Simulation summary

* VCu2Ca2O5 (space group Cmmm, No. 65): r2SCAN meta-GGA largest spin moment on one atom 1.330 μB
* Cr6BPb5C (space group Amm2, No. 38): GGA-PBE largest spin moment on one atom 2.450 μB
* Li2CuFeF7 (space group Imma): r2SCAN meta-GGA largest spin moment on one atom 4.280 μB
* RbV2O5 (space group Pmmn): GGA-PBE largest spin moment on one atom 0.612 μB